First-principles data

Q: What does harmonic transition-state theory on r2SCAN+rVV10//rev-vdW-DF2 give for the reaction AlH3(N(CH3)3)* → AlH2(N(CH3)3)* + H* on Al-terminated RuAl(100) precovered with 1.9 tmm per nm² (1.07 nm² cell, tmm: trimethylenemethane) (remark: the same calculation in rev-vdW-DF2 missed its lab check on clean surfaces' barriers; may be too fast, as any rise to the separated fragments isn't counted)?
A: The log10 of the forward rate constant in s⁻¹ (200 °C) is 2.7, the log10 of the forward rate constant in s⁻¹ (300 °C) is 4.5, the log10 of the forward rate constant in s⁻¹ (400 °C) is 5.8 and the log10 of the reaction probability per collision from the gas (300 °C, if the layer doesn't block it) is 0.0.

Task: estimate the harmonic transition-state theory on r2SCAN+rVV10//rev-vdW-DF2 result for the surface reaction CoCl2* + Si* → CoCl* + SiCl* on the Si-terminated CoSi2(111) surface (remark: the same calculation in rev-vdW-DF2 missed its lab check on barriers).
Answer: log10 of the forward rate constant in s⁻¹ (200 °C, per site at unit coverages) 6.6, log10 of the forward rate constant in s⁻¹ (300 °C, per site at unit coverages) 7.7, log10 of the forward rate constant in s⁻¹ (400 °C, per site at unit coverages) 8.5 and log10 of the backward rate constant in s⁻¹ (300 °C, per site at unit coverages) 4.2

Q: What does harmonic transition-state theory on rev-vdW-DF2 give for the reaction Rh(C2H4)2* → Rh(C2H4)* + C2H4* on Al/Rh-terminated RhAl(110) (remark: this method missed its lab check on barriers)?
A: The log10 of the forward rate constant in s⁻¹ (200 °C) is 1.9, the log10 of the forward rate constant in s⁻¹ (300 °C) is 3.7, the log10 of the forward rate constant in s⁻¹ (400 °C) is 5.0 and the log10 of the backward rate constant in s⁻¹ (300 °C, per site at unit coverages) is 3.3.

Task: estimate the harmonic transition-state theory on RPBE//rev-vdW-DF2 result for the reaction cyclo[CH2CH2CH2CH2CH2]* → cyclo[CH2CH2CH2CH2CH]* + H* on Si-terminated IrSi(011) (axes b < a < c) (remark: the reactant is unbound in this method, so this means little).
Answer: log10 of the forward rate constant in s⁻¹ (200 °C) 1.3, log10 of the forward rate constant in s⁻¹ (300 °C) 3.2 and log10 of the forward rate constant in s⁻¹ (400 °C) 4.5

Q: What does harmonic transition-state theory on RPBE//rev-vdW-DF2 give for the reaction TaH3Cp2* → TaH3(Cp)* + (Cp)* on Si-terminated TaSi2(10-12) (remark: it probably has a faster way to split; DFT didn't follow the whole path)?
A: The log10 of the forward rate constant in s⁻¹ (200 °C) is 3.2, the log10 of the forward rate constant in s⁻¹ (300 °C) is 4.9, the log10 of the forward rate constant in s⁻¹ (400 °C) is 6.1 and the log10 of the reaction probability per collision from the gas (300 °C) is -12.9.

Q: What does harmonic transition-state theory on optB88-vdW//rev-vdW-DF2 give for MoHF4(a) → MoF4(a) + H(a) on the Mo(110) facet (remark: the same calculation in rev-vdW-DF2 missed its lab check on barriers)?
A: The log10 of the forward rate constant in s⁻¹ (200 °C) is 12.2, the log10 of the forward rate constant in s⁻¹ (300 °C) is 12.2, the log10 of the forward rate constant in s⁻¹ (400 °C) is 12.3 and the log10 of the backward rate constant in s⁻¹ (300 °C, per site at unit coverages) is 7.6.

Task: estimate the harmonic transition-state theory on r2SCAN+rVV10//rev-vdW-DF2 result for the reaction CN* → C* + N* on Si-terminated C54-TiSi2(111) (remark: the same calculation in rev-vdW-DF2 missed its lab check on barriers; the surface itself rearranges).
Answer: log10 of the forward rate constant in s⁻¹ (200 °C) 2.3, log10 of the forward rate constant in s⁻¹ (300 °C) 4.2, log10 of the forward rate constant in s⁻¹ (400 °C) 5.6 and log10 of the backward rate constant in s⁻¹ (300 °C, per site at unit coverages) -7.5

Q: What does harmonic transition-state theory on r2SCAN+rVV10//rev-vdW-DF2 give for the reaction Ti(N(CH3)2)2(NH3)Cl2* → Ti(N(CH3)2)2(HCl)(NH2)Cl* on N/Ti-terminated TiN(100) (remark: the same calculation in rev-vdW-DF2 missed its lab check on barriers; probably too high; no saddle, and the path may rise further)?
A: The log10 of the forward rate constant in s⁻¹ (200 °C) is -17.2, the log10 of the forward rate constant in s⁻¹ (300 °C) is -11.6, the log10 of the forward rate constant in s⁻¹ (400 °C) is -7.7 and the log10 of the backward rate constant in s⁻¹ (300 °C) is 0.3.